Computed values

Crystal, Space group, System, Functional, Calculated Eg [eV]
SrPbSe2 (110), P4/mmm, 12.3 Å thick, DFT (r2SCAN), 1.66